First-principles data

alpha-Al2O3, complex formed by a C dopant on an Al site and a Hf dopant on an Al site, charge +1, spin 1/2, about C3 symmetry, nucleus: Al with 6 O at 1.84 to 1.96 Å, 2.95 Å from the atom with the most spin, mean of 3 alike | PBEsol on HSE06 geometries (remark: this charge is never the stable one) | ²⁷Al CQ: 5.31 MHz | net spin within the atom's Voronoi cell: 0.004 electrons
wurtzite AlN [P6_3mc], complex formed by a S dopant on a N site and the Al vacancy, charge 0, spin 1, about Cs symmetry, nucleus: Al with 3 N at 1.86 to 1.87 Å and 1 S at 2.25 Å, 3.83 Å from the atom with the most spin, mean of 2 alike | PBEsol on HSE06 geometries | ²⁷Al CQ: 8.82 MHz | net spin within the atom's Voronoi cell: 0.013 electrons